Calculated properties

| formula | space group | case | theory | remark | result |
|---|---|---|---|---|---|
| Pt2TeSe | P-6m2, no. 187 | - | DFT-r2SCAN | - | density 12.18 g/cm³; mean distance to the nearest neighbour 2.745 Å; mean distance from Te to its 6 nearest neighbours 2.758 Å; mean distance from Se to its 6 nearest neighbours 2.741 Å |
| Cs2HgClBr3 | Immm | - | DFT-HSE06 | - | theoretical band gap 2.3 eV |
| NbCoGe | Pnma, no. 62 | (001) surface plane, 10.6 Å thin film | HSE03 | doubtful: it includes the strain energy of another functional's geometry | surface energy 3.0 J/m² |
| In3GaAl4N8 | Pm, no. 6 | neutral native indium interstitial, supercell of 32 atoms | DFT-r2SCAN | doubtful | net spin moment of the cell 0.339 μB; largest spin moment on one atom 0.031 μB |
| La2Cu4Ga3Sn | P-4m2, no. 115 | neutral copper-on-gallium antisite (5-fold site), supercell of 30 atoms | DFT-HSE06 | - | density of states within about 0.4 eV of the Fermi level 0.431 states/eV per atom |
| Rb2CaZn2Se3S | Cm, no. 8 | - | DFT-HSE06 | - | bulk modulus 26 GPa |
| Sn3Ge6Si14P | P1, no. 1 | closely spaced dopants | vdW-DF2 | doubtful: it includes the strain energy of another functional's geometry | interaction energy of the pair (negative for attraction) 0.321 eV |
| YSc2In3N6 | Pmmm, no. 47 | - | DFT-r2SCAN | - | lattice constant a 3.273 Å; lattice constant b 4.689 Å; lattice constant c 9.842 Å |
| Sn5CdTe3Se3 | P1, no. 1 | - | BEEF-vdW | doubtful: it includes the strain energy of another functional's geometry | energy of formation -0.4 eV per atom |
| MnCo2Al4 | R-3m, no. 166 | - | DFT-r2SCAN | - | density of states within about 0.4 eV of the Fermi level 0.405 states/eV per atom; largest spin moment on one atom 3.260 μB |
| Np2Se5 | P42/nmc, no. 137 | (001) surface plane, 10.3 Å thin film | DFT-r2SCAN | - | density of states within about 0.2 eV of the Fermi level 0.573 states/eV per atom; spin polarisation near the Fermi level 80.99 % |
| Ti3RhZn2 | P4mm, no. 99 | - | SevenNet-0 (machine-learned potential) | - | bulk modulus 120 GPa |
| RuRh2Pt | I-4m2, no. 119 | (100) surface plane, 9.5 Å thin film | PET-OMAD-S (machine-learned potential) | - | surface energy 2.7 J/m² |
| V8Mo | I4/mmm | (101) surface, 11.3 Å film | DFT-HSE06 | - | work function 3.8 eV |
| ZrPd2In | P4/mmm, no. 123 | (110) surface plane, 7.2 Å thin film | DFT (LDA) | - | density of states within about 0.2 eV of the Fermi level 0.779 states/eV per atom |
| Sc8Ru2ZnCu | I4/mmm, no. 139 | - | DFT (LDA) | - | density of states within about 0.4 eV of the Fermi level 1.099 states/eV per atom |